Relaxed structures from a DFT study of Ba on Hf's site in HfZrO4 (P-1)

They can include metastable forms and reference structures, such as a clean host or a free molecule. Learned potentials proposed many of the starting structures, and made any amorphous part.

A periodic cell (BaHf11O48Zr12, charge -2), relaxed in r2SCAN with forces of up to 0.18 eV/Å left:
72
Lattice="-6.0065 5.1987 -5.2178 -6.0416 -5.2094 -5.2139 -3.3502 0.0228 10.493" pbc="T T T"
O -8.492 -0.896 -6.932
Zr -10.25 0.174 -6.714
Hf -7.35 -2.404 -6.276
Hf -7.328 2.839 -6.29
O -9.079 1.769 -6.055
O -10.926 -1.285 -5.297
O -6.415 -4.037 -5.232
O -6.278 1.359 -5.084
O -11.371 1.285 -5.034
O -8.079 3.484 -4.415
O -8.106 -1.788 -4.338
Hf -9.829 -2.824 -4.107
Hf -9.812 2.41 -4.133
Zr -12.056 -0.225 -3.671
Zr -6.975 -0.182 -3.669
O -8.651 0.897 -3.414
O -10.477 -1.37 -2.701
O -5.303 3.822 -2.696
O -10.915 1.348 -2.501
O -5.836 1.408 -2.483
O -5.554 -1.127 -2.432
O -5.963 -3.955 -2.296
O -7.8 -0.939 -1.754
O -2.536 -0.883 -1.811
O -7.609 4.307 -1.795
O -12.747 -0.866 -1.729
Zr -9.4 0.213 -1.473
Zr -4.26 0.23 -1.479
Zr -14.478 0.265 -1.463
Hf -6.464 2.821 -1.062
Hf -6.499 -2.384 -1.018
O -8.227 -3.436 -0.774
O -8.163 1.721 -0.787
O -3.087 1.795 -0.822
O -10.043 -1.297 -0.076
O -4.881 -1.269 -0.022
O -10.483 1.26 0.139
O -5.379 1.272 0.141
O -12.283 -1.867 0.896
O -7.213 -1.755 0.879
O -7.159 3.413 0.868
Hf -8.95 -2.811 1.122
Hf -8.945 2.422 1.095
Zr -0.841 -0.189 1.52
Zr -11.153 -0.258 1.585
Zr -6.037 -0.196 1.567
O -7.828 -4.407 1.737
O -7.78 0.874 1.798
O -2.633 0.854 1.779
O -12.907 0.528 1.865
O -9.54 -1.349 2.529
O -4.438 -1.348 2.521
O -9.534 3.874 2.574
O -10.06 -3.793 2.738
O -4.934 1.357 2.746
O -10.082 1.39 2.767
O -6.739 -0.815 3.491
Zr -3.303 0.227 3.719
Zr -8.506 0.274 3.735
Hf -5.52 -2.367 4.097
O -7.206 -3.444 4.167
Hf -5.566 2.809 4.17
O -7.306 1.774 4.436
O -3.727 -1.25 5.076
O -9.341 -1.056 5.084
O -9.061 3.939 5.182
O -4.483 1.281 5.342
O -5.857 -1.704 5.963
Hf -8.035 2.406 6.374
Ba -7.939 -2.623 6.474
Zr -5.067 -0.147 6.794
O -6.924 0.793 7.028

A periodic cell (BaHf11O48Zr12), relaxed in r2SCAN with forces of up to 0.30 eV/Å left:
72
Lattice="-6.0065 5.1987 -5.2178 -6.0416 -5.2094 -5.2139 -3.3502 0.0228 10.493" pbc="T T T"
O -8.614 -0.731 -7.158
Zr -10.379 0.145 -6.547
Hf -7.419 -2.349 -6.315
Hf -7.382 2.814 -6.291
O -9.155 1.773 -6.103
O -6.414 -3.976 -5.221
O -10.979 -1.282 -5.248
O -6.301 1.33 -5.095
O -11.399 1.285 -4.966
O -8.211 -1.659 -4.467
O -8.112 3.491 -4.417
Hf -9.849 -2.804 -4.091
Hf -9.826 2.431 -4.106
Zr -6.992 -0.183 -3.682
Zr -12.098 -0.226 -3.592
O -8.651 0.923 -3.4
O -10.511 -1.355 -2.682
O -5.229 3.926 -2.723
O -5.839 1.463 -2.487
O -5.581 -1.09 -2.412
O -10.898 1.392 -2.441
O -5.869 -3.955 -2.277
O -12.837 -1.008 -1.783
O -7.854 -1.036 -1.824
O -2.548 -0.846 -1.759
O -7.595 4.304 -1.837
Zr -9.372 0.203 -1.484
Zr -4.281 0.245 -1.451
Zr -14.52 0.171 -1.371
Hf -6.501 2.819 -1.051
Hf -6.504 -2.352 -0.984
O -3.136 1.861 -0.853
O -8.15 -3.513 -0.666
O -8.119 1.679 -0.744
O -10.055 -1.308 -0.075
O -4.909 -1.264 0
O -10.389 1.249 0.145
O -5.383 1.283 0.181
O -12.955 0.47 0.318
O -7.221 3.493 0.84
O -12.295 -1.864 0.934
O -7.269 -1.672 0.858
Hf -8.946 -2.828 1.166
Hf -8.936 2.428 1.153
Zr -11.099 -0.265 1.463
Zr -0.854 -0.184 1.498
Zr -6.042 -0.199 1.603
O -2.584 0.946 1.807
O -7.747 0.919 1.892
O -7.751 -4.256 1.969
O -9.597 -1.326 2.513
O -4.412 -1.305 2.529
O -9.53 3.898 2.614
O -10.079 -3.794 2.777
O -4.923 1.347 2.78
O -10.117 1.377 2.754
O -6.772 -0.97 3.559
Zr -3.269 0.263 3.722
Zr -8.523 0.265 3.769
Hf -5.335 -2.3 4.172
Hf -5.585 2.776 4.186
O -6.975 -3.674 4.478
O -7.291 1.705 4.503
O -3.711 -1.259 5.036
O -9.338 -1.113 5.097
O -9.131 3.886 5.204
O -4.457 1.273 5.377
O -5.709 -1.838 6.125
Hf -8.052 2.399 6.392
Ba -7.889 -2.576 6.563
Zr -5.099 -0.118 6.848
O -6.963 0.745 7.029

A periodic cell (BaHf11O48Zr12, charge +2), relaxed in r2SCAN with forces of up to 0.46 eV/Å left:
72
Lattice="-6.0065 5.1987 -5.2178 -6.0416 -5.2094 -5.2139 -3.3502 0.0228 10.493" pbc="T T T"
O -10.604 0.583 -8.599
O -8.525 -0.861 -7.111
Zr -10.249 0.034 -6.554
Hf -7.327 2.827 -6.306
Hf -7.334 -2.369 -6.176
O -9.082 1.704 -6.113
O -11.002 -1.344 -5.253
O -6.445 -4 -5.218
O -11.395 1.265 -5.098
O -6.284 1.349 -5.092
O -8.12 3.535 -4.506
O -8.23 -1.639 -4.449
Hf -9.788 2.392 -4.192
Hf -9.847 -2.817 -4.103
Hf -4.737 2.394 -4.1
Zr -12.108 -0.265 -3.668
Zr -6.961 -0.193 -3.662
O -8.62 0.954 -3.378
O -10.509 -1.388 -2.689
O -10.928 1.283 -2.584
O -5.398 3.708 -2.606
O -5.666 -4.019 -2.484
O -5.535 -1.205 -2.483
O -5.881 1.326 -2.448
O -2.644 -0.976 -1.908
O -7.813 -0.986 -1.8
O -7.709 4.258 -1.827
O -12.782 -0.921 -1.749
Zr -9.399 0.174 -1.507
Zr -14.451 0.263 -1.376
Zr -4.337 0.253 -1.432
Hf -6.553 2.774 -1.053
Hf -6.472 -2.299 -0.989
O -8.089 -3.51 -0.756
O -3.07 1.763 -0.827
O -8.223 1.653 -0.705
O -10.023 -1.342 -0.064
O -4.897 -1.249 -0.039
O -10.585 1.227 0.149
O -5.401 1.289 0.171
O -7.22 -1.67 0.813
O -7.299 3.475 0.826
O -12.381 -1.684 0.876
Hf -8.866 -2.814 1.105
Hf -8.951 2.348 1.176
Zr -11.002 -0.337 1.546
Zr -0.824 -0.232 1.464
Zr -6.02 -0.174 1.589
O -2.551 0.958 1.829
O -7.774 -4.323 1.854
O -7.754 0.914 1.893
O -4.444 -1.366 2.452
O -9.504 -1.314 2.515
O -9.572 3.931 2.589
O -9.998 -3.697 2.792
O -4.923 1.342 2.767
O -10.121 1.369 2.752
O -6.774 -0.919 3.489
Zr -3.273 0.301 3.662
Zr -8.482 0.263 3.789
Hf -5.541 -2.498 3.886
Hf -5.588 2.809 4.178
O -7.158 -3.515 4.352
O -7.259 1.717 4.517
O -3.87 -1.444 4.982
O -9.249 -1.118 5.167
O -9.072 3.915 5.191
O -4.387 1.243 5.38
O -5.184 -1.418 5.684
Ba -7.412 -2.305 6.534
O -6.961 0.806 7.046
Zr -5.069 0.158 7.076

A periodic cell (BaHf11O48Zr12, charge -1, atomic moments summing to 0.9 μB), relaxed in r2SCAN with forces of up to 0.18 eV/Å left:
72
Lattice="-6.0065 5.1987 -5.2178 -6.0416 -5.2094 -5.2139 -3.3502 0.0228 10.493" pbc="T T T"
O -8.495 -0.886 -6.923
Zr -10.258 0.168 -6.724
Hf -7.328 2.845 -6.289
Hf -7.346 -2.385 -6.24
O -9.087 1.781 -6.079
O -10.959 -1.291 -5.303
O -6.368 -3.995 -5.203
O -11.374 1.278 -5.055
O -6.292 1.36 -5.087
O -8.085 3.509 -4.431
O -8.13 -1.766 -4.344
Hf -9.799 2.409 -4.163
Hf -9.849 -2.804 -4.119
Zr -12.076 -0.228 -3.685
Zr -6.978 -0.183 -3.668
O -8.652 0.909 -3.409
O -10.494 -1.365 -2.707
O -5.341 3.836 -2.692
O -5.556 -1.134 -2.452
O -10.927 1.336 -2.534
O -5.84 1.415 -2.477
O -5.942 -3.921 -2.335
O -2.565 -0.881 -1.82
O -7.663 4.31 -1.784
O -12.742 -0.855 -1.716
O -7.799 -0.94 -1.749
Zr -9.408 0.191 -1.479
Zr -4.298 0.238 -1.462
Zr -14.461 0.267 -1.437
Hf -6.502 2.824 -1.06
Hf -6.494 -2.384 -1.032
O -8.224 -3.441 -0.771
O -8.194 1.722 -0.774
O -3.085 1.784 -0.825
O -10.047 -1.323 -0.071
O -4.896 -1.262 -0.036
O -10.494 1.216 0.12
O -5.401 1.28 0.146
O -12.284 -1.902 0.917
O -7.209 -1.758 0.887
O -7.22 3.429 0.864
Hf -8.937 -2.795 1.122
Hf -8.973 2.377 1.129
Zr -0.837 -0.159 1.518
Zr -11.165 -0.279 1.588
Zr -6.046 -0.195 1.563
O -7.836 -4.395 1.758
O -12.927 0.512 1.841
O -7.788 0.864 1.813
O -2.637 0.884 1.791
O -9.54 -1.354 2.549
O -4.437 -1.347 2.491
O -9.542 3.895 2.584
O -4.947 1.365 2.745
O -10.065 -3.783 2.764
O -10.091 1.388 2.764
O -6.721 -0.816 3.527
Zr -3.318 0.272 3.687
Zr -8.513 0.268 3.75
Hf -5.51 -2.416 4.004
O -7.204 -3.424 4.187
Hf -5.582 2.808 4.175
O -7.326 1.784 4.437
O -3.83 -1.316 5.051
O -9.315 -1.068 5.119
O -9.064 3.95 5.19
O -4.476 1.256 5.348
O -5.627 -1.765 5.988
Hf -8.062 2.42 6.373
Ba -7.806 -2.562 6.494
Zr -5.075 -0.027 6.899
O -6.957 0.752 7.001

A periodic cell (BaHf11O48Zr12, charge +1, atomic moments summing to 0.9 μB), relaxed in r2SCAN with forces of up to 0.34 eV/Å left:
72
Lattice="-6.0065 5.1987 -5.2178 -6.0416 -5.2094 -5.2139 -3.3502 0.0228 10.493" pbc="T T T"
O -8.51 -0.882 -7.001
Zr -10.298 0.133 -6.666
Hf -7.33 2.847 -6.3
Hf -7.327 -2.36 -6.19
O -9.09 1.741 -6.12
O -10.991 -1.305 -5.303
O -6.351 -3.968 -5.163
O -11.371 1.264 -5.058
O -6.304 1.354 -5.096
O -8.112 3.556 -4.494
O -8.184 -1.699 -4.399
Hf -9.785 2.41 -4.194
Hf -9.864 -2.8 -4.125
Zr -12.084 -0.242 -3.672
Zr -6.976 -0.178 -3.677
O -8.633 0.95 -3.39
O -10.49 -1.378 -2.706
O -5.35 3.845 -2.691
O -10.928 1.297 -2.56
O -5.549 -1.183 -2.527
O -5.868 1.415 -2.459
O -5.877 -3.931 -2.341
O -2.661 -0.975 -1.906
O -7.724 4.278 -1.792
O -7.763 -0.921 -1.747
O -12.72 -0.846 -1.674
Zr -9.399 0.183 -1.482
Zr -14.445 0.249 -1.392
Zr -4.349 0.249 -1.45
Hf -6.485 -2.403 -1.052
Hf -6.556 2.815 -1.046
O -8.205 -3.463 -0.76
O -3.057 1.734 -0.836
O -8.231 1.708 -0.718
O -10.024 -1.334 -0.058
O -4.913 -1.262 -0.075
O -10.57 1.22 0.133
O -5.405 1.288 0.15
O -7.18 -1.787 0.888
O -7.257 3.432 0.878
O -12.275 -1.904 0.951
Hf -8.887 -2.814 1.129
Hf -8.96 2.343 1.184
Zr -6.047 -0.2 1.549
Zr -0.836 -0.134 1.512
Zr -11.053 -0.317 1.564
O -13.019 0.39 1.686
O -7.818 -4.395 1.809
O -7.796 0.847 1.834
O -2.616 0.94 1.826
O -4.45 -1.36 2.456
O -9.512 -1.343 2.557
O -9.57 3.93 2.603
O -4.955 1.359 2.746
O -10.034 -3.736 2.808
O -10.105 1.377 2.757
O -6.725 -0.827 3.505
Zr -3.331 0.296 3.666
Zr -8.488 0.251 3.78
Hf -5.571 -2.476 3.891
O -7.248 -3.391 4.243
Hf -5.578 2.791 4.178
O -7.325 1.796 4.446
O -3.957 -1.425 5.061
O -9.24 -1.112 5.174
O -9.072 3.947 5.201
O -4.453 1.22 5.365
O -5.256 -1.499 5.745
Hf -8.095 2.433 6.372
Ba -7.573 -2.537 6.598
O -7.023 0.748 6.989
Zr -5.123 0.141 7.059

A periodic cell (BaHf11O48Zr12, charge +2), relaxed in r2SCAN with forces of up to 0.47 eV/Å left:
72
Lattice="-6.0065 5.1987 -5.2178 -6.0416 -5.2094 -5.2139 -3.3502 0.0228 10.493" pbc="T T T"
O -8.51 -0.925 -6.962
Zr -10.246 0.113 -6.821
Hf -7.334 2.795 -6.33
Hf -7.36 -2.274 -6.161
O -9.109 1.724 -6.154
O -10.948 -1.335 -5.342
O -11.465 1.239 -5.298
O -6.294 1.377 -5.106
O -8.186 3.44 -4.512
O -8.171 -1.703 -4.35
Hf -9.872 2.346 -4.262
O -6.172 -3.764 -4.187
Hf -9.84 -2.815 -4.108
Zr -12.067 -0.278 -3.792
Zr -6.963 -0.156 -3.666
Zr -7.036 4.835 -3.653
O -8.679 0.93 -3.426
O -6.051 -3.822 -2.672
O -10.481 -1.385 -2.733
O -11.017 1.283 -2.666
O -5.408 3.818 -2.708
O -5.527 -1.157 -2.509
O -5.845 1.395 -2.468
O -2.633 -0.973 -1.879
O -12.69 -0.934 -1.802
O -7.793 -0.876 -1.769
O -7.717 4.275 -1.745
Zr -9.443 0.194 -1.529
Zr -14.296 0.141 -1.449
Zr -4.332 0.245 -1.436
Hf -6.531 -2.287 -1.078
Hf -6.522 2.77 -1.043
O -8.227 -3.407 -0.81
O -8.226 1.686 -0.754
O -2.97 1.679 -0.749
O -10.035 -1.302 -0.078
O -4.926 -1.26 -0.071
O -10.598 1.273 0.082
O -5.392 1.289 0.157
O -7.193 -1.734 0.831
O -7.246 3.407 0.847
O -12.317 -1.869 0.881
Hf -8.858 -2.762 1.136
Hf -8.951 2.314 1.14
Zr -11.156 -0.281 1.541
Zr -6.016 -0.199 1.569
O -7.836 -4.41 1.757
O -12.945 0.523 1.805
O -7.781 0.84 1.825
O -2.706 0.831 1.829
O -4.462 -1.406 2.445
O -9.574 -1.387 2.548
O -9.549 3.871 2.564
O -10.105 1.348 2.736
O -4.965 1.328 2.802
O -9.97 -3.839 3.159
O -6.771 -0.897 3.476
Zr -8.492 0.239 3.75
Zr -3.338 0.306 3.728
Hf -5.563 -2.493 3.875
Hf -5.55 2.771 4.196
O -7.26 -3.453 4.265
O -7.32 1.765 4.453
O -3.88 -1.423 4.995
O -9.244 -1.093 5.176
O -9.173 4.05 5.175
O -4.405 1.273 5.481
O -5.201 -1.34 5.668
Hf -8.065 2.411 6.358
Ba -7.354 -2.34 6.574
O -6.933 0.823 7.066
Zr -5.022 0.166 7.166

A periodic cell (BaHf11O48Zr12), relaxed in r2SCAN with forces of up to 0.43 eV/Å left:
72
Lattice="-6.0065 5.1987 -5.2178 -6.0416 -5.2094 -5.2139 -3.3502 0.0228 10.493" pbc="T T T"
O -8.497 -0.904 -6.929
Zr -10.269 0.153 -6.731
Hf -7.324 2.843 -6.289
Hf -7.318 -2.363 -6.184
O -9.074 1.756 -6.086
O -10.984 -1.311 -5.314
O -6.327 -3.982 -5.176
O -11.373 1.266 -5.075
O -6.307 1.35 -5.089
O -8.098 3.55 -4.469
O -8.161 -1.734 -4.358
Hf -9.777 2.397 -4.193
Hf -9.863 -2.802 -4.131
Zr -12.085 -0.244 -3.7
Zr -6.973 -0.191 -3.656
O -8.633 0.938 -3.379
O -10.498 -1.379 -2.712
O -5.38 3.83 -2.686
O -10.933 1.292 -2.576
O -5.547 -1.167 -2.486
O -5.869 1.406 -2.458
O -5.91 -3.907 -2.365
O -2.651 -0.967 -1.891
O -7.721 4.293 -1.771
O -12.732 -0.863 -1.701
O -7.79 -0.938 -1.742
Zr -9.411 0.173 -1.476
Zr -14.445 0.244 -1.412
Zr -4.358 0.237 -1.441
Hf -6.479 -2.402 -1.056
Hf -6.541 2.82 -1.056
O -8.218 -3.439 -0.776
O -3.052 1.727 -0.827
O -8.226 1.702 -0.732
O -10.052 -1.331 -0.064
O -4.912 -1.265 -0.054
O -10.566 1.24 0.128
O -5.416 1.283 0.151
O -12.28 -1.949 0.937
O -7.193 -1.772 0.883
O -7.259 3.428 0.869
Hf -8.908 -2.788 1.121
Hf -8.964 2.328 1.171
Zr -0.824 -0.122 1.515
Zr -11.178 -0.306 1.59
Zr -6.043 -0.206 1.558
O -7.828 -4.394 1.776
O -12.954 0.484 1.818
O -7.79 0.848 1.828
O -2.626 0.922 1.813
O -4.442 -1.364 2.459
O -9.531 -1.341 2.562
O -9.575 3.929 2.591
O -4.956 1.356 2.745
O -10.026 -3.734 2.808
O -10.097 1.386 2.767
O -6.734 -0.846 3.505
Zr -3.322 0.306 3.668
Zr -8.514 0.244 3.766
Hf -5.551 -2.483 3.888
O -7.225 -3.418 4.196
Hf -5.59 2.788 4.183
O -7.332 1.773 4.44
O -3.917 -1.427 5.029
O -9.258 -1.099 5.173
O -9.061 3.942 5.195
O -4.446 1.212 5.367
O -5.238 -1.468 5.732
Hf -8.095 2.429 6.373
Ba -7.538 -2.471 6.536
O -7.023 0.743 7.007
Zr -5.12 0.146 7.067

A periodic cell (BaHf23O96Zr24), relaxed in r2SCAN with forces of up to 0.12 eV/Å left:
144
Lattice="4.2063 -10.4216 -5.2528 -4.2767 -10.3946 5.2606 -6.9153 -0.0147 -10.4522" pbc="T T T"
Zr -3.58 -10.647 -14.177
O -2.534 -9.226 -12.761
O -4.347 -11.367 -12.252
O -4.52 -6.211 -12.261
Zr -1.023 -10.301 -11.82
Hf -3.198 -12.856 -11.529
Hf -3.191 -7.593 -11.49
O -4.877 -13.932 -11.227
O -4.862 -8.739 -11.211
O -4.837 -3.543 -11.228
O -6.683 -1.392 -10.552
O -6.717 -11.711 -10.547
O -1.619 -11.732 -10.521
O -6.735 -6.527 -10.536
O -2.03 -9.168 -10.244
O -3.905 -12.198 -9.611
O -3.901 -6.947 -9.636
Hf -5.619 -8.054 -9.369
Hf -0.475 -8.027 -9.36
Hf -5.592 -2.856 -9.352
Hf -5.649 -13.241 -9.331
Ba -5.462 -18.27 -9.15
Zr -7.955 -15.819 -8.892
Zr -2.661 -15.775 -8.894
Zr -7.857 -10.656 -8.919
Zr -2.709 -10.665 -8.884
Zr -7.843 -5.461 -8.9
Zr -2.656 -5.447 -8.925
O -4.508 -14.853 -8.686
O 0.697 -9.55 -8.688
O -4.396 -4.356 -8.664
O -4.395 -9.54 -8.646
O -6.199 -6.529 -7.968
O -1.101 -11.79 -7.941
O -6.242 -11.728 -7.946
O -1.067 -6.588 -7.949
O -6.177 -1.356 -7.932
O -6.524 -16.747 -7.659
O -1.593 -14.26 -7.688
O -6.764 -14.196 -7.707
O -1.583 -9.072 -7.689
O -6.673 -9.037 -7.744
O -6.726 -3.851 -7.699
O -8.628 -11.452 -7.111
O 1.69 -11.327 -7.067
O -3.48 -16.513 -7.028
O -3.395 -11.3 -6.986
O -3.321 -6.041 -7.008
O -8.557 -6.201 -6.926
Zr -5.112 -10.198 -6.757
Zr -5.065 -4.939 -6.754
Zr -5.203 -15.401 -6.701
Zr -0.018 -10.2 -6.735
Hf -2.299 -18.024 -6.339
Hf -7.422 -12.828 -6.298
Hf -2.229 -12.816 -6.278
Hf -2.21 -7.602 -6.293
Hf -7.125 -7.524 -6.335
O -4.07 -19.083 -6.146
O -3.964 -13.866 -6.034
O -8.772 -8.902 -6.033
O -3.904 -8.676 -6.038
O 1.145 -8.685 -6.035
O -3.939 -3.392 -6.048
O -5.508 -6.463 -5.448
O -5.823 -16.922 -5.251
O -0.721 -16.91 -5.337
O -5.813 -11.72 -5.346
O -0.678 -11.696 -5.318
O -0.649 -6.468 -5.327
O -6.161 -9.167 -5.152
O -6.283 -14.362 -5.093
O -1.165 -14.35 -5.082
O -1.146 -9.139 -5.085
O -6.232 -3.916 -5.078
O -1.165 -3.894 -5.131
O -8.71 -9.968 -5.002
O -3.014 -1.667 -4.494
O -3.03 -17.389 -4.445
O -3.007 -12.156 -4.398
O 2.107 -12.144 -4.423
O -7.526 -7.041 -4.393
O -2.948 -6.961 -4.384
O 2.106 -6.964 -4.425
O -8.098 -12.242 -4.348
Hf -4.707 -13.254 -4.135
Hf 0.406 -13.24 -4.115
Hf -4.7 -7.984 -4.135
Hf 0.414 -8.034 -4.118
Hf -4.663 -2.813 -4.101
Zr -6.867 -10.681 -3.817
Zr -1.837 -15.874 -3.695
Zr -1.818 -10.632 -3.693
Zr -1.79 -5.42 -3.708
O -3.564 -14.762 -3.428
O 1.579 -14.751 -3.397
O -3.548 -9.515 -3.415
O 1.604 -9.535 -3.408
O -3.518 -4.316 -3.414
O -0.249 -16.989 -2.728
O -5.371 -11.757 -2.75
O -0.246 -11.78 -2.71
O -0.256 -6.572 -2.722
O -5.306 -6.544 -2.677
O -0.762 -19.475 -2.53
O -0.741 -14.278 -2.476
O -5.855 -14.233 -2.477
O -5.905 -9.055 -2.537
O -0.717 -9.07 -2.477
O -0.743 -3.836 -2.493
O -7.729 -11.168 -1.918
O -2.58 -16.522 -1.805
O -2.568 -11.291 -1.801
O -2.519 -6.078 -1.769
Zr -4.283 -15.39 -1.49
Zr 0.81 -15.4 -1.491
Zr -4.275 -10.166 -1.523
Zr 0.863 -10.211 -1.509
Zr -4.235 -5.001 -1.464
Zr 0.821 -4.996 -1.493
Hf -1.388 -18.033 -1.056
Hf -1.379 -12.797 -1.073
Hf -6.518 -12.732 -1.107
Hf -1.363 -7.604 -1.07
Hf -1.358 -2.399 -1.065
O -3.089 -13.887 -0.779
O -3.074 -8.69 -0.769
O -3.057 -3.475 -0.752
O 0.015 -16.759 -0.14
O -4.953 -11.666 -0.117
O -0.391 -19.652 0.013
O -5.416 -9.12 0.102
O -0.281 -9.14 0.123
O -0.272 -3.965 0.149
O -0.309 -14.275 0.153
O -2.175 -12.089 0.763
O -2.131 -6.933 0.829
Hf -3.87 -13.196 1.098
Hf -3.836 -8.029 1.124
Zr -6.056 -10.594 1.548
O -2.716 -14.682 1.849
O -2.628 -9.483 1.892
O -4.476 -11.74 2.529
Zr -3.388 -10.266 3.772

A periodic cell (BaHf23O96Zr24), relaxed in r2SCAN with forces of up to 0.12 eV/Å left:
144
Lattice="4.2063 -10.4216 -5.2528 -4.2767 -10.3946 5.2606 -6.9153 -0.0147 -10.4522" pbc="T T T"
Zr -3.513 -10.566 -14.181
O -2.534 -9.132 -12.852
O -4.463 -6.176 -12.266
O -4.317 -11.31 -12.228
Zr -0.89 -10.26 -11.994
Hf -3.168 -12.814 -11.551
Hf -3.15 -7.622 -11.553
O -4.883 -13.878 -11.268
O -4.868 -8.707 -11.273
O -6.707 -11.708 -10.559
O -1.564 -11.736 -10.569
O -6.724 -6.509 -10.577
O -6.62 -1.305 -10.551
O -2.014 -9.159 -10.31
O -3.886 -6.963 -9.656
O -3.861 -12.23 -9.601
Hf -5.658 -13.213 -9.367
Hf -5.58 -8.067 -9.429
Hf -0.468 -8.041 -9.39
Hf -5.593 -2.818 -9.378
Ba -5.166 -18.111 -9.237
Zr -7.87 -10.671 -8.963
Zr -7.925 -15.833 -8.913
Zr -2.673 -10.648 -8.939
Zr -2.677 -5.47 -8.924
Zr -7.836 -5.433 -8.948
Zr -2.672 -15.505 -8.658
O -4.563 -14.871 -8.714
O -4.386 -9.558 -8.666
O 0.705 -9.554 -8.7
O -4.416 -4.354 -8.656
O -6.236 -11.757 -7.962
O -1.085 -11.759 -7.958
O -6.238 -6.589 -8.026
O -1.122 -6.596 -7.947
O -6.223 -1.41 -7.925
O -6.68 -9.13 -7.849
O -6.474 -16.782 -7.725
O -6.771 -14.206 -7.701
O -1.555 -14.175 -7.66
O -1.598 -9.069 -7.715
O -6.728 -3.871 -7.71
O -3.569 -16.601 -7.124
O -8.548 -11.286 -7.01
O -3.392 -11.283 -6.994
O 1.727 -11.271 -7.04
O -8.534 -6.082 -6.991
O -3.456 -6.121 -7.003
Zr -5.137 -10.242 -6.751
Zr -0.003 -10.181 -6.754
Zr -5.107 -4.909 -6.79
Zr -5.279 -15.4 -6.681
Hf -7.353 -7.711 -6.604
Hf -2.269 -18.014 -6.319
Hf -7.419 -12.795 -6.299
O -9.024 -8.667 -6.329
Hf -2.252 -7.629 -6.296
Hf -2.237 -12.757 -6.243
O -4.006 -19.073 -6.077
O -3.934 -13.912 -6.061
O 1.148 -8.656 -6.062
O -9.128 -13.886 -6.017
O -3.97 -8.705 -6
O -3.914 -3.453 -6.042
O -5.704 -6.637 -5.439
O -5.828 -16.91 -5.268
O -0.7 -16.899 -5.341
O -5.788 -11.738 -5.343
O -0.667 -11.672 -5.318
O -0.702 -6.498 -5.346
O -6.318 -9.172 -5.159
O -6.295 -14.369 -5.084
O -1.132 -14.333 -5.093
O -1.167 -9.14 -5.111
O -6.204 -3.972 -5.079
O -1.128 -3.95 -5.114
O -7.03 -6.675 -4.774
O -3.035 -17.336 -4.465
O -8.075 -12.273 -4.368
O -2.996 -12.167 -4.385
O 2.164 -12.129 -4.421
O -3.022 -6.969 -4.381
O 2.104 -6.95 -4.446
O -2.911 -1.777 -4.389
Hf 0.421 -8.032 -4.153
Hf -4.718 -13.253 -4.129
Hf 0.448 -13.202 -4.141
Hf -4.713 -8.088 -4.091
Hf -4.621 -2.77 -4.137
Zr -1.816 -15.846 -3.699
Zr -6.93 -10.7 -3.68
Zr -1.789 -10.632 -3.685
Zr -1.804 -5.436 -3.711
O 1.563 -14.757 -3.471
O -3.558 -14.757 -3.428
O -8.688 -9.889 -3.407
O -3.551 -9.577 -3.425
O 1.597 -9.545 -3.449
O -3.545 -4.349 -3.414
O -0.236 -16.978 -2.746
O -5.304 -11.811 -2.696
O -0.224 -11.778 -2.719
O -0.254 -6.58 -2.748
O -5.349 -6.499 -2.686
O -0.757 -19.45 -2.553
O -5.865 -14.286 -2.479
O -0.734 -14.261 -2.489
O -0.72 -9.07 -2.517
O -5.855 -9.042 -2.507
O -0.736 -3.838 -2.502
O -2.567 -16.512 -1.815
O -2.511 -11.26 -1.753
O -7.572 -11.291 -1.682
O -2.483 -6.048 -1.739
Zr -4.268 -15.419 -1.501
Zr 0.832 -15.378 -1.524
Zr -4.256 -10.198 -1.492
Zr 0.875 -10.216 -1.546
Zr 0.845 -4.994 -1.519
Zr -4.172 -4.983 -1.45
Hf -1.35 -18.016 -1.056
Hf -6.433 -12.812 -1.06
Hf -1.375 -12.823 -1.072
Hf -1.339 -7.623 -1.09
Hf -1.31 -2.356 -1.069
O -3.105 -13.875 -0.8
O -3.101 -8.628 -0.844
O -3.035 -3.417 -0.793
O 0.046 -16.738 -0.157
O -4.897 -11.68 -0.075
O -0.354 -19.581 0.016
O -0.298 -14.273 0.141
O -0.279 -9.151 0.073
O -5.41 -9.121 0.101
O -0.253 -3.923 0.126
O -2.114 -12.196 0.829
O -2.081 -6.989 0.848
Hf -3.859 -13.219 1.124
Hf -3.824 -8.021 1.095
Zr -6.032 -10.6 1.553
O -2.713 -9.616 1.699
O -2.717 -14.731 1.819
O -4.464 -11.752 2.541
Zr -3.391 -10.158 3.725
